First-principles data

a freestanding (010)-oriented ZrO$_{2}$ thin film 6 cation layers thick, cut from the ferroelectric orthorhombic Pca2_1 phase (polar axis: c, adsorbed H$_{2}$O: 2 per face, cell area: 27 Å²) was studied in one-shot HSE06 on r2SCAN+rVV10 orbitals and geometries (remark: not checked against measurements), where its formation energy relative to monoclinic P21/c bulk and gas-phase H$_{2}$O at 0 K equals 47.9 meV per cation and its bulk energy difference ΔE, parent phase minus monoclinic (P21/c) phase equals 62.4 meV per cation.

Within r2SCAN+rVV10, a free-standing Hf$_{0.5}$Zr$_{0.5}$O$_{2}$ slab (parent phase: monoclinic P21/c, orientation: (001), cation layers: 6) (alternating Hf/Zr layers, coverage of 1 H$_{2}$O per 27 Å² surface cell on each side) (remark: not checked against measurements) is found to have a formation energy relative to monoclinic P21/c bulk and gas-phase H$_{2}$O at 0 K of 161.8 meV per cation and a bulk energy difference ΔE, parent phase minus monoclinic (P21/c) phase of 0.4 meV per cation.